{"formula": "HOAc on an otherwise adsorbate-free Nb(110) facet", "case": "adsorbed as the whole molecule, 0.81 per square nanometre", "xc": "rev-vdW-DF2", "remark": "at best metastable, as a reacted form is lower in r2SCAN+rVV10", "shortest bond from adsorbate C to surface Nb [angstrom]": 2.26}